Simulation summary

OsK3Rb2O6 (No. 12)
functional: r2SCAN shifted to the HSE06 gap
calculated onset–gap separation (E_onset − E_gap): 0.04 eV
direct absorption onset at α = 10 μm⁻¹: 1.48 eV
direct optical absorption coefficient α at λ = 589 nm: 0.00 per μm
ideal solar cell efficiency for a 0.5 μm thick absorber with direct absorption only: 16.8 %

Ir2Rh4Zr2B (No. 139)
functional: r²SCAN
DOS(EF) (with SOC): 0.55 per eV per atom
E_coh with spin-orbit coupling: 6.57 eV atom⁻¹

C12H12ErNaO12 (No. 20)
functional: r2SCAN+rVV10
effective mass of electrons along the crystallographic c axis: 1.9 m0
electron effective mass along the a axis: 3.1 m0

Al2Au4Hf3 (No. 12)
functional: r²SCAN
DOS(EF) (with SOC): 0.53 per eV per atom

Pt6NiMn2 (No. 69)
functional: r²SCAN
DOS(EF) (with SOC): 0.71 per eV per atom
E_coh with spin-orbit coupling: 5.05 eV atom⁻¹

ZnCuIrFe (No. 119)
functional: HSE06
calculated VBM–CBM gap: 0.00 eV

InNb14Ta (No. 123)
functional: r²SCAN
absorption cross section per unit volume of a small sphere in water from 400 to 700 nm: 14 μm²/μm³
absorption cross section per unit volume of a small sphere in water from 700 to 1350 nm: 3.2 μm²/μm³

C13H12O2S2 (No. 4)
functional: r2SCAN+rVV10
occupation n_2p per C atom: 2.8
occupied C 2p band centre relative to the VBM: -4.87 eV
occupation n_1s per H atom: 0.7
occupied H 1s band centre relative to the VBM: -5.41 eV
occupation n_2p per O atom: 4.6
occupied O 2p band centre relative to the VBM: -3.31 eV

Sn2Al3PdSc3 (No. 189)
functional: r²SCAN
average Bader charge of Sc: 1.48 e
average Bader charge of Pd: -3.21 e
average Bader charge of Al: 1.07 e
average Bader charge of Sn: -2.22 e

CaMgTe2O6 (No. 15)
functional: r2SCAN+SOC
spin splitting of the valence band: 0.00 meV
k-linear spin-splitting coefficient of the valence band: 0.00 eV Å
magnitude of the conduction-band spin splitting: 0.00 meV
CB spin-splitting coefficient α: 0.00 eV Å

VSn2KF8 (No. 2)
functional: r2SCAN+U+rVV10
formation energy per atom: -2.79 eV atom⁻¹

Rb3Fr2AtO6 (No. 12)
functional: r²SCAN
dNN(At–O): 2.03 Å
dNN(Rb–O): 2.81 Å
dNN(Fr–O): 2.96 Å

AlFeF6 (No. 163)
functional: r2SCAN+U
avg. Bader vol. (Fe): 7.3 Å3
avg. Bader vol. (Al): 3.0 Å3
avg. Bader vol. (F): 13.0 Å3

CuPt2Ca2 (No. 71)
functional: r²SCAN
C44: 26.2 GPa
C55: 26.1 GPa
C66: 52.9 GPa

pyrite-type osmium diselenide
functional: r²SCAN
C11: 381 GPa
C12: 67.0 GPa
C44: 97.9 GPa

TlHfPS5 (P-1)
functional: r2SCAN+rVV10 shifted to the HSE06 gap
refractive index for 589 nm light polarised at an angle of 9° to the a-axis: 2.47
n at 589 nm along the indicatrix axis 17° from the crystallographic c axis: 2.60
index of refraction at 589 nm for light polarized almost perpendicular to the ac-plane: 2.65

C5H11Cl2N3 (No. 4)
functional: r2SCAN+rVV10
avg. Bader vol. (C): 9.0 Å3
avg. Bader vol. (H): 4.5 Å3
avg. Bader vol. (N): 13.3 Å3
avg. Bader vol. (Cl): 35.1 Å3

In3La2 (No. 43)
functional: r²SCAN
formation energy per atom: -0.66 eV atom⁻¹

Pd9Cr2Sb (No. 123)
functional: r²SCAN
Fermi-level DOS projected onto Cr 3d orbitals (per eV per Cr atom): 1.43
Fermi-level DOS projected onto Pd 4d orbitals (per eV per Pd atom): 0.79
Fermi-level DOS projected onto Sb 5s orbitals (per eV per Sb atom): 0.053
Fermi-level DOS projected onto Sb 5p orbitals (per eV per Sb atom): 0.46

LiIrS2O8 (No. 12)
functional: r²SCAN
average Bader charge of Li: 0.93 e
average Bader charge of Ir: 1.63 e
average Bader charge of S: 4.06 e
average Bader charge of O: -1.33 e

antiperovskite InCo3N
functional: r²SCAN
wavelength of the dip in R(λ): 400 nm
dip reflectivity R_dip: 37 %

KAgBiCl6 (C2)
functional: r2SCAN+rVV10 shifted to the HSE06 gap
refractive index n (λ → ∞): 1.96
electronic contribution to the dielectric constant: 3.83
real part of the complex refractive index at 589 nm: 2.02
birefringence in the long-wavelength limit: 0.202
double refraction for 589 nm light: 0.359
direct absorption onset at α = 1 μm⁻¹: 1.53 eV

ScTi2Ga2 (P4/mbm)
functional: r²SCAN
average Bader charge of Sc: 1.31 e
average Bader charge of Ti: 0.90 e
average Bader charge of Ga: -1.55 e

CuPdCaSi2 (No. 119)
functional: r²SCAN
remark: metallic, and in good metals electrons carry most of the heat
K/μ: 2.11
longitudinal wave velocity: 5.81 km s⁻¹
shear wave velocity: 3.13 km s⁻¹
vm: 3.49 km s⁻¹
Debye temperature: 406 K
minimum phonon thermal conductivity: 1.0 W/mK